Simulation summary

ordered Cd0.125Zn0.875Se0.25Te0.75 (Pmm2), +1.6% biaxial strain parallel to (010), zero out-of-plane strain
functional: Stillinger-Weber (force field)
strain energy: 5.695 meV atom⁻¹
average in-plane normal stress (+ tensile, − compressive): 2.007 GPa